First-principles data

Na2BaNb2O7 [I4/mmm] by PBEsol → directionally averaged hole effective mass (harmonic mean) 1.829 m₀
ordered InOCl₀.₅Br₀.₅ [Pmm2, orthorhombic], lattice fixed to that of Tl₂O₂ClBr by rev-vdW-DF2 (remark: doubtful) → directionally averaged hole effective mass (harmonic mean) 2.259 m₀